Computed values

Co(CH3N(CH2)CH2CH2N(CH3)CH3) adsorbed on Al/Co-terminated CoAl(110) precovered with 2.2 I per nm², 0.91 nm² cell | rev-vdW-DF2 | maximum Co-N bond length within the adsorbate: 2.21 angstrom | maximum C-N bond length within the adsorbate: 1.54 angstrom | carbon–carbon bond length in the adsorbate: 1.52 angstrom